Simulation summary

| crystal | space group | system | theory | result |
|---|---|---|---|---|
| fergusonite YNbO4 | C2/c | - | r2SCAN | Voigt–Reuss–Hill shear modulus 65.04 GPa; Hill Young's modulus E_H 170.8 GPa; Poisson's ratio from the Hill-averaged bulk and shear moduli 0.313; longitudinal sound speed in the polycrystalline material 6.577 km/s; polycrystalline transverse sound velocity 3.431 km/s; θ_D from elastic constants 494.9 K |
| ZnInAsTe | R3m | (11-20) surface, 6.4 Å film | HSE06 | theoretical minimum vertical band gap 1.434 eV |
| Nb2Ru | P-3m1, #164 | (11-20) surface plane, t_film = 6.7 Å | MS-PBEl | theoretical electronic band gap 0.0 eV |
| SrCaGa4 | F-43m | - | HISS | bulk modulus B_0 49 GPa |